DFT results

Compound & Space group & Functional & Formation energy [eV/atom] \\
\hline
MgZnSiO4 & Imma & r2SCAN & -2.60 \\
Y2MgHfTe6 & P-31m & r2SCAN+rVV10 & -1.29 \\
Ag16FeAl7B8O32 & P1 & r2SCAN & -1.78 \\
Li2MgB4C4 & C2/c & r2SCAN+rVV10 & -0.34 \\